At the RPBE level, an adsorbed Cu atom on fcc-Cu(311) (bulk-truncated surface, enlarged supercell with 165 sites) (remark: the same calculation in r2SCAN missed its lab check) shows a diffusion barrier Em along [01̄1] of 0.28 eV and a barrier height for migration crosswise to [01̄1] of 0.84 eV.

According to rev-vdW-DF2//r²SCAN+rVV10, Mo(CO)6 adsorbed on a full inhibitor layer of butylamine (bound by BuNH2 + OH* → C4H10N* + H2O; 3.6 per nm²), less one molecule per cell, on a-Al₂O₃ with a surface OH coverage of 7.2 per nm² (surface cell area 1.11 nm²) (remark: not checked against measurements; one patch of a glass that a learned potential made; the slab has a lower form) has a molecular E_ads, negative for exothermic adsorption of -0.53 eV.

According to r²SCAN with spin–orbit coupling + a Boltzmann size-effect model, CrB-type NbB in Cmcm, no. 63 (no grain boundaries, completely diffuse surface scattering, orientation average) (remark: not checked against measurements; its bulk resistivity comes from a calculation that missed its lab check) has a line resistivity at 295 K (5 nm CD, aspect ratio 1) of 39.9 μΩ cm, a line resistivity at 295 K (10 nm CD, aspect ratio 1) of 25.0 μΩ cm, a line resistivity at 295 K (20 nm CD, aspect ratio 1) of 17.4 μΩ cm and a line resistivity at 295 K (50 nm CD, aspect ratio 1) of 12.8 μΩ cm.

At the LAK on r²SCAN geometries level, an O atom (bonded to 4 Ga; 3.57 Å from the defect) at an O vacancy (charge +2; the missing O was bonded to 2 Ga and 2 Zn; nearest metals Ga at 2.2 Å, Ga at 2.4 Å, Zn at 2.5 Å, Zn at 2.7 Å and Ga at 3.0 Å) in a-Ga-Zn-O (cation ratio Ga:Zn = 5:1) (remark: such values missed their lab check; a learned potential made the glass; includes a lasting rearrangement of the glass; the sign means little, as η is near 1) shows a ¹⁷O quadrupole coupling constant (C_Q) of -2.26 MHz.

At the RPBE on rescaled r²SCAN geometries level, a suspended (0001)-oriented film, 0.55 nm in thickness, of Pd2 Si1 in P6̄2m, no. 189 (3 atomic planes, Pd/Si termination top and bottom, bulk-truncated distance to the next Pd/Si layer 1.75 Å, 300 K, I ∥ [112̄0]) (remark: not checked against measurements) shows a ballistic Landauer conductance per unit width at μ − EF = -0.2 eV of 2.70 G₀/nm, a ballistic Landauer conductance per unit width at μ − EF = -0.1 eV of 3.50 G₀/nm, a ballistic Landauer conductance per unit width at μ − EF = +0.1 eV of 6.68 G₀/nm and a ballistic Landauer conductance per unit width at μ − EF = +0.2 eV of 6.48 G₀/nm.

At the harmonic transition-state theory on optB88-vdW//rev-vdW-DF2 level, H atom transfer from adsorbed AlH₃F to the Al-terminated Al₃Ti(110) surface, leaving AlH₂F* (remark: the same calculation in rev-vdW-DF2 missed its lab check on barriers) shows a decadic logarithm of the forward rate coefficient in s⁻¹ at 200 °C of 12.7, a decadic logarithm of the forward rate coefficient in s⁻¹ at 300 °C of 12.8, a decadic logarithm of the forward rate coefficient in s⁻¹ at 400 °C of 12.8 and a log10 of the reverse rate constant in s⁻¹ at 300 °C, per site at unit coverages of 12.0.

According to r²SCAN, an O atom (bonded to 1 In and 3 Zn; 3.52 Å from the defect) at an O vacancy (charge +2; the missing O was bonded to 1 In and 2 Zn; nearest metals In at 2.3 Å, Zn at 2.6 Å, Zn at 2.9 Å, Zn at 2.9 Å and Zn at 3.1 Å) in amorphous 1:3:6 indium-gallium-zinc oxide (remark: such values missed their lab check; a learned potential made the glass; the sign means little, as η is near 1) has a ¹⁷O quadrupole coupling constant (C_Q) of -1.75 MHz and a ηQ of 0.94.

At the LAK on r²SCAN geometries level, an O atom (neighbours Ga at 1.81 Å (which has 3 O), Zn at 1.91 Å (4 O), In at 2.08 Å (5 O); 3.01 Å from the defect) at an O vacancy (charge +1; the missing O was bonded to 1 In and 2 Ga; nearest metals In at 1.8 Å, Ga at 1.8 Å, Ga at 2.8 Å, Ga at 3.2 Å and Zn at 3.6 Å) in a-InGaZnO₄ at a low density of 4.75 g/cm³ (remark: a learned potential made the glass; this form is never the stable one in HSE06) shows an integrated s spin density within the atom's PAW sphere of 0.005 electrons and a np↑ − np↓ within the atomic PAW sphere of 0.053 electrons.

According to rev-vdW-DF2//r²SCAN+rVV10, the reaction La* + 3 F* + 2 Ga(NMe2)3(g) → La vacancy + LaF(NMe2)2(g) + 2 GaF(NMe2)2(g) at a top La atom (originally bonded to 9 F) on (0001) LaF₃ (1.33 nm² supercell) (remark: r2SCAN+rVV10 missed its lab check on which materials etch) has an overall reaction energy, normalized per atom removed of 6.89 eV.

At the rev-vdW-DF2 level, oxygen adatom layer on the IrAl(110) surface exposing both aluminum and iridium (supercell area of 1.02 nm²) shows an electron work function at a surface coverage of 1.0 nm⁻² of 5.27 eV, a mean Bader charge per adsorbate at 1.0 per nm² of -1.44 e, an electron work function at a surface coverage of 3.9 nm⁻² of 5.46 eV, a mean Bader charge per adsorbate at 3.9 per nm² of -1.45 e, an electron work function at a surface coverage of 5.9 nm⁻² of 5.69 eV and a mean Bader charge per adsorbate at 5.9 per nm² of -1.43 e.

According to rev-vdW-DF2, Cl atom transfer from adsorbed SiCl₃CH₃ to the Si-terminated (112) surface of tetragonal MoSi₂, leaving SiCl₂CH₃* (remark: this method missed its lab check) has an ETS − EIS, with the adsorbed reactant as initial state of 0.75 eV and an ETS − E(gas-phase reactant) of 0.31 eV.

At the harmonic transition-state theory on optB88-vdW//rev-vdW-DF2 level, the reaction Ru(cyclo[CH2CHCHCHCHCH])* → Ru* + cyclo[CH2CHCHCHCHCH]* on Ru(0001) precovered with 9.8 O per nm² (supercell area of 1.02 nm²) (remark: the same calculation in rev-vdW-DF2 missed its lab check on clean surfaces' barriers; the barrier may be too high, as the path starts above the reactants' lowest state; the layer rearranges into a higher form than its reference, and a lower one may exist; DFT didn't follow the whole path) shows a decadic logarithm of the forward rate coefficient in s⁻¹ at 200 °C of -18.5, a decadic logarithm of the forward rate coefficient in s⁻¹ at 300 °C of -13.3 and a decadic logarithm of the forward rate coefficient in s⁻¹ at 400 °C of -9.7.